Formula  Space group  Case  Method  Mean distance to the nearest neighbour [Å]  Mean distance from the Ir site to its 13 nearest neighbours [Å]
rhombohedral RuIr3GeSi3  R3, No. 146  keeping the RuCo3GeSi3 lattice  PBEsol  2.393  2.592